{"compound": "single NH3 molecule on suspended graphene with one H-terminated nanopore (ten atoms of two adjacent rings missing, one H on each of 8 rim atoms)", "method": "RPBE-D3(0) on r²SCAN+rVV10 geometries", "remark": "r2SCAN+rVV10 missed its lab check on the few such cases measured; partly strain, at r2SCAN+rVV10's lattice constant", "energy barrier Eb for crossing the membrane from the physisorption well [eV]": 0.19}
{"compound": "one CO2 molecule on free-standing monolayer h-BN with a triangular nine-atom hole (six B and three N) whose 9 rim atoms each carry one H", "method": "rev-vdW-DF2 on r²SCAN+rVV10 geometries", "remark": "r2SCAN+rVV10 missed its lab check on the few such cases measured; partly strain, at r2SCAN+rVV10's lattice constant", "energy barrier Eb for crossing the membrane from the physisorption well [eV]": 0.209}